Crystal	Symmetry	Functional	V/N [Å^3/atom]
AsCsH₂	Cm	DFT (PBEsol)	23.3
AuBeCuSe₄Si	I4̄	DFT (r2SCAN)	21.0